compound & case & method & remark & result \\
\hline
polar o-phase (Pca21) HfO2 (001) film with 12 layers of metal ions and vacuum on both sides & P_s along c, 1 × (OH⁻ on the + face, H⁺ on the − face) adsorbed per cell of area 26 Å² & LDA on r2SCAN+rVV10 geometries & not checked against measurements; rough, as the bare film leaves this phase & total-energy change per pair of compensating surface charges, relative to the bare film, with H2O consumed (negative if favored) -2.255 eV \\
a free-standing (001) film of 8 cation layers cut from polar orthorhombic (Pca21) Hf0.5Zr0.5O2 & polar axis c, Hf and Zr in alternate planes, with 2 H2O taken up on each face per 26 Å² cell, faces named by its polarization as cut & one-shot HSE06 on r2SCAN+rVV10 orbitals and geometries & the same calculation in r2SCAN+rVV10 missed its lab check; the film left that phase as it relaxed, and what it became depends on the search; rough, as the bare film leaves this phase & mean H2O uptake energy per molecule, relative to the adsorbate-free film (negative if downhill) -1.367 eV \\
polar o-phase (Pca21) ZrO2 (001) film with 6 layers of metal ions and vacuum on both sides & polar axis: c, cell area: 27 Å², H2O uptake: 4 per face per cell, face labels: as-cut polarization & PBEsol on r2SCAN+rVV10 geometries & the same calculation in r2SCAN+rVV10 missed its lab check; the film left that phase as it relaxed, and what it became depends on the search; rough, as the bare film leaves this phase & mean H2O uptake energy per molecule, relative to the adsorbate-free film (negative if downhill) -1.118 eV \\